First-principles data

When InSr<sub>2</sub> (P-62m) is calculated with PBEsol, the minimum optical phonon frequency ω<sub>min</sub> at the Γ point (imaginary modes negative) is 40.03 cm⁻¹.
We ran r2SCAN+rVV10 on C<sub>4</sub>H<sub>8</sub>N<sub>10</sub>O<sub>8</sub> (P-1) (remark: doubtful) and found that its average electron effective mass is 4.36 m₀.